Simulation summary

a learned potential, harmonic, on a structure that the potential relaxed and DFT didn't gives CsErCdTe3 (space group Cmcm, orthorhombic) (element: Cs) a lowest optical phonon at Γ (negative if imaginary) by a learned potential of 31 cm⁻¹, a highest phonon at Γ without the LO shift by a learned potential of 174 cm⁻¹, a lowest phonon among the waves that double the cell (negative if imaginary) by a learned potential of 17 cm⁻¹, a most imaginary phonon (negative, or 0 if there is none) by a learned potential of 0 cm⁻¹, a top of the phonon spectrum by a learned potential of 177 cm⁻¹ and a mean phonon frequency by a learned potential of 91 cm⁻¹.
a learned potential, harmonic, on a structure that the potential relaxed and DFT didn't gives KNaAl2Si6O16 (space group Cm, monoclinic) a lowest optical phonon at Γ (negative if imaginary) by a learned potential of 61 cm⁻¹, a highest phonon at Γ without the LO shift by a learned potential of 1193 cm⁻¹, a lowest phonon among the waves that double the cell (negative if imaginary) by a learned potential of 30 cm⁻¹, a most imaginary phonon (negative, or 0 if there is none) by a learned potential of 0 cm⁻¹, a top of the phonon spectrum by a learned potential of 1254 cm⁻¹ and a mean phonon frequency by a learned potential of 517 cm⁻¹.
PET-MAD, harmonic (on a structure that the potential relaxed and DFT didn't) gives HfH2 (space group I4/mmm) (element: H) a lowest optical phonon at Γ (negative if imaginary) by a learned potential of 1126 cm⁻¹, a highest phonon at Γ without the LO shift by a learned potential of 1275 cm⁻¹, a lowest phonon among the waves that double the cell (negative if imaginary) by a learned potential of 102 cm⁻¹, a most imaginary phonon (negative, or 0 if there is none) by a learned potential of 0 cm⁻¹, a top of the phonon spectrum by a learned potential of 1296 cm⁻¹ and a mean phonon frequency by a learned potential of 839 cm⁻¹.
a learned potential, harmonic, on a structure that the potential relaxed and DFT didn't predicts that NaAlSi3O8 (space group P21, monoclinic) (element: Na) has a lowest optical phonon at Γ (negative if imaginary) by a learned potential of 40 cm⁻¹, a highest phonon at Γ without the LO shift by a learned potential of 1191 cm⁻¹, a lowest phonon among the waves that double the cell (negative if imaginary) by a learned potential of 36 cm⁻¹, a most imaginary phonon (negative, or 0 if there is none) by a learned potential of 0 cm⁻¹, a top of the phonon spectrum by a learned potential of 1237 cm⁻¹ and a mean phonon frequency by a learned potential of 523 cm⁻¹.
a learned potential, harmonic, on a structure that the potential relaxed and DFT didn't gives Na3VO4 (space group I-42m, tetragonal) a lowest optical phonon at Γ (negative if imaginary) by a learned potential of -82 cm⁻¹, a highest phonon at Γ without the LO shift by a learned potential of 822 cm⁻¹, a lowest phonon among the waves that double the cell (negative if imaginary) by a learned potential of -105 cm⁻¹, a most imaginary phonon (negative, or 0 if there is none) by a learned potential of -105 cm⁻¹ and a top of the phonon spectrum by a learned potential of 905 cm⁻¹.
a learned potential, harmonic, on a structure that the potential relaxed and DFT didn't gives CsK2OI (space group P4/mmm) (element: K) a lowest optical phonon at Γ (negative if imaginary) by a learned potential of 30 cm⁻¹, a highest phonon at Γ without the LO shift by a learned potential of 207 cm⁻¹, a lowest phonon among the waves that double the cell (negative if imaginary) by a learned potential of -12 cm⁻¹, a most imaginary phonon (negative, or 0 if there is none) by a learned potential of -12 cm⁻¹ and a top of the phonon spectrum by a learned potential of 318 cm⁻¹.
a learned potential, harmonic, on a structure that the potential relaxed and DFT didn't gives Li2WO4 (space group C2/c, monoclinic) a lowest optical phonon at Γ (negative if imaginary) by a learned potential of 77 cm⁻¹, a highest phonon at Γ without the LO shift by a learned potential of 904 cm⁻¹, a lowest phonon among the waves that double the cell (negative if imaginary) by a learned potential of 33 cm⁻¹, a most imaginary phonon (negative, or 0 if there is none) by a learned potential of 0 cm⁻¹, a top of the phonon spectrum by a learned potential of 948 cm⁻¹ and a mean phonon frequency by a learned potential of 401 cm⁻¹.
a learned potential, harmonic, on a structure that the potential relaxed and DFT didn't gives OsBeGe (space group I4mm, tetragonal) (element: Ge) a lowest optical phonon at Γ (negative if imaginary) by a learned potential of 183 cm⁻¹, a highest phonon at Γ without the LO shift by a learned potential of 489 cm⁻¹, a lowest phonon among the waves that double the cell (negative if imaginary) by a learned potential of 118 cm⁻¹, a most imaginary phonon (negative, or 0 if there is none) by a learned potential of 0 cm⁻¹, a top of the phonon spectrum by a learned potential of 506 cm⁻¹ and a mean phonon frequency by a learned potential of 270 cm⁻¹.
a learned potential, harmonic, on a structure that the potential relaxed and DFT didn't predicts that Li2BH4Cl (space group I41/a, tetragonal) has a lowest optical phonon at Γ (negative if imaginary) by a learned potential of 38 cm⁻¹, a highest phonon at Γ without the LO shift by a learned potential of 2513 cm⁻¹, a lowest phonon among the waves that double the cell (negative if imaginary) by a learned potential of -87 cm⁻¹, a most imaginary phonon (negative, or 0 if there is none) by a learned potential of -87 cm⁻¹ and a top of the phonon spectrum by a learned potential of 2517 cm⁻¹.
a learned potential, harmonic, on a structure that the potential relaxed and DFT didn't predicts that RbNaSiO3 (space group P21) has a lowest optical phonon at Γ (negative if imaginary) by a learned potential of 39 cm⁻¹, a highest phonon at Γ without the LO shift by a learned potential of 1109 cm⁻¹, a lowest phonon among the waves that double the cell (negative if imaginary) by a learned potential of 22 cm⁻¹, a top of the phonon spectrum by a learned potential of 1114 cm⁻¹, a mean phonon frequency by a learned potential of 381 cm⁻¹ and a ratio of the lowest phonon gap's upper edge to its lower (1 if there is no gap) by a learned potential of 1.05.
a learned potential, harmonic, on a structure that the potential relaxed and DFT didn't gives Li2HgCl4 (space group I-42m, tetragonal) a lowest optical phonon at Γ (negative if imaginary) by a learned potential of 58 cm⁻¹, a highest phonon at Γ without the LO shift by a learned potential of 370 cm⁻¹, a lowest phonon among the waves that double the cell (negative if imaginary) by a learned potential of 17 cm⁻¹, a most imaginary phonon (negative, or 0 if there is none) by a learned potential of 0 cm⁻¹, a top of the phonon spectrum by a learned potential of 437 cm⁻¹ and a mean phonon frequency by a learned potential of 193 cm⁻¹.
PET-MAD, harmonic (on a structure that the potential relaxed and DFT didn't) gives PtThO (space group P4/nmm) a lowest optical phonon at Γ (negative if imaginary) by a learned potential of 43 cm⁻¹, a highest phonon at Γ without the LO shift by a learned potential of 471 cm⁻¹, a lowest phonon among the waves that double the cell (negative if imaginary) by a learned potential of 12 cm⁻¹, a most imaginary phonon (negative, or 0 if there is none) by a learned potential of 0 cm⁻¹, a top of the phonon spectrum by a learned potential of 525 cm⁻¹ and a mean phonon frequency by a learned potential of 178 cm⁻¹.
a learned potential, harmonic, on a structure that the potential relaxed and DFT didn't gives SrNbO2N (space group P4mm) a lowest optical phonon at Γ (negative if imaginary) by a learned potential of 143 cm⁻¹, a highest phonon at Γ without the LO shift by a learned potential of 809 cm⁻¹, a lowest phonon among the waves that double the cell (negative if imaginary) by a learned potential of -62 cm⁻¹, a most imaginary phonon (negative, or 0 if there is none) by a learned potential of -62 cm⁻¹ and a top of the phonon spectrum by a learned potential of 972 cm⁻¹.
a learned potential, harmonic, on a structure that the potential relaxed and DFT didn't predicts that Ti2ReGe2 (space group P4/mbm, tetragonal) (element: Ge) has a lowest optical phonon at Γ (negative if imaginary) by a learned potential of 78 cm⁻¹, a highest phonon at Γ without the LO shift by a learned potential of 340 cm⁻¹, a lowest phonon among the waves that double the cell (negative if imaginary) by a learned potential of -65 cm⁻¹, a most imaginary phonon (negative, or 0 if there is none) by a learned potential of -65 cm⁻¹ and a top of the phonon spectrum by a learned potential of 357 cm⁻¹.
a learned potential, harmonic, on a structure that the potential relaxed and DFT didn't gives CuNiCo2O4 (space group P2/m, monoclinic) a lowest optical phonon at Γ (negative if imaginary) by a learned potential of 134 cm⁻¹, a highest phonon at Γ without the LO shift by a learned potential of 568 cm⁻¹, a lowest phonon among the waves that double the cell (negative if imaginary) by a learned potential of 93 cm⁻¹, a most imaginary phonon (negative, or 0 if there is none) by a learned potential of 0 cm⁻¹, a top of the phonon spectrum by a learned potential of 573 cm⁻¹ and a mean phonon frequency by a learned potential of 306 cm⁻¹.
PET-MAD, harmonic (on a structure that the potential relaxed and DFT didn't) gives LaCoBe2 (space group R-3m, rhombohedral) a lowest optical phonon at Γ (negative if imaginary) by a learned potential of 59 cm⁻¹, a highest phonon at Γ without the LO shift by a learned potential of 527 cm⁻¹, a lowest phonon among the waves that double the cell (negative if imaginary) by a learned potential of -8 cm⁻¹ and a top of the phonon spectrum by a learned potential of 527 cm⁻¹.
a learned potential, harmonic, on a structure that the potential relaxed and DFT didn't gives Re2Sb4O13 (space group P21/c, monoclinic) a lowest optical phonon at Γ (negative if imaginary) by a learned potential of 28 cm⁻¹, a highest phonon at Γ without the LO shift by a learned potential of 979 cm⁻¹, a lowest phonon among the waves that double the cell (negative if imaginary) by a learned potential of 11 cm⁻¹, a most imaginary phonon (negative, or 0 if there is none) by a learned potential of 0 cm⁻¹, a top of the phonon spectrum by a learned potential of 983 cm⁻¹ and a mean phonon frequency by a learned potential of 347 cm⁻¹.
a learned potential, harmonic, on a structure that the potential relaxed and DFT didn't predicts that IBrCl (space group P-1, triclinic) has a lowest optical phonon at Γ (negative if imaginary) by a learned potential of 41 cm⁻¹, a highest phonon at Γ without the LO shift by a learned potential of 368 cm⁻¹, a lowest phonon among the waves that double the cell (negative if imaginary) by a learned potential of 19 cm⁻¹, a most imaginary phonon (negative, or 0 if there is none) by a learned potential of 0 cm⁻¹, a top of the phonon spectrum by a learned potential of 374 cm⁻¹ and a mean phonon frequency by a learned potential of 109 cm⁻¹.
a learned potential, harmonic, on a structure that the potential relaxed and DFT didn't gives MgZn (space group Pm-3m, cubic) a lowest optical phonon at Γ (negative if imaginary) by a learned potential of 204 cm⁻¹, a highest phonon at Γ without the LO shift by a learned potential of 204 cm⁻¹, a lowest phonon among the waves that double the cell (negative if imaginary) by a learned potential of -17 cm⁻¹, a most imaginary phonon (negative, or 0 if there is none) by a learned potential of -17 cm⁻¹ and a top of the phonon spectrum by a learned potential of 249 cm⁻¹.
a learned potential, harmonic, on a structure that the potential relaxed and DFT didn't predicts that Pd2InAl (space group Fm-3m) has a lowest optical phonon at Γ (negative if imaginary) by a learned potential of 112 cm⁻¹, a highest phonon at Γ without the LO shift by a learned potential of 219 cm⁻¹, a lowest phonon among the waves that double the cell (negative if imaginary) by a learned potential of 29 cm⁻¹, a most imaginary phonon (negative, or 0 if there is none) by a learned potential of 0 cm⁻¹, a top of the phonon spectrum by a learned potential of 254 cm⁻¹ and a mean phonon frequency by a learned potential of 140 cm⁻¹.
a learned potential, harmonic, on a structure that the potential relaxed and DFT didn't gives Li8Y (space group I4/mmm, tetragonal) (element: Y) a lowest optical phonon at Γ (negative if imaginary) by a learned potential of 38 cm⁻¹, a highest phonon at Γ without the LO shift by a learned potential of 363 cm⁻¹, a lowest phonon among the waves that double the cell (negative if imaginary) by a learned potential of 27 cm⁻¹, a most imaginary phonon (negative, or 0 if there is none) by a learned potential of 0 cm⁻¹, a top of the phonon spectrum by a learned potential of 363 cm⁻¹ and a mean phonon frequency by a learned potential of 204 cm⁻¹.
a learned potential, harmonic, on a structure that the potential relaxed and DFT didn't predicts that Hf3Ge2 (space group P4/mbm, tetragonal) (element: Ge) has a lowest optical phonon at Γ (negative if imaginary) by a learned potential of 96 cm⁻¹, a highest phonon at Γ without the LO shift by a learned potential of 243 cm⁻¹, a lowest phonon among the waves that double the cell (negative if imaginary) by a learned potential of 54 cm⁻¹, a most imaginary phonon (negative, or 0 if there is none) by a learned potential of 0 cm⁻¹, a top of the phonon spectrum by a learned potential of 246 cm⁻¹ and a mean phonon frequency by a learned potential of 150 cm⁻¹.
a learned potential, harmonic, on a structure that the potential relaxed and DFT didn't gives Ru2TaGe (space group I4/mmm) a lowest optical phonon at Γ (negative if imaginary) by a learned potential of 129 cm⁻¹, a highest phonon at Γ without the LO shift by a learned potential of 232 cm⁻¹, a lowest phonon among the waves that double the cell (negative if imaginary) by a learned potential of -39 cm⁻¹, a most imaginary phonon (negative, or 0 if there is none) by a learned potential of -39 cm⁻¹ and a top of the phonon spectrum by a learned potential of 256 cm⁻¹.
PET-MAD, harmonic (on a structure that the potential relaxed and DFT didn't) predicts that beta-PtO2 has a lowest optical phonon at Γ (negative if imaginary) by a learned potential of 177 cm⁻¹, a highest phonon at Γ without the LO shift by a learned potential of 732 cm⁻¹, a lowest phonon among the waves that double the cell (negative if imaginary) by a learned potential of 98 cm⁻¹, a most imaginary phonon (negative, or 0 if there is none) by a learned potential of 0 cm⁻¹, a top of the phonon spectrum by a learned potential of 746 cm⁻¹ and a mean phonon frequency by a learned potential of 417 cm⁻¹. When PtO2 (α, P-3m1) is measured, the highest zone-centre phonon is 560 cm⁻¹ (Eg, highest of Raman-active modes only, Raman scattering).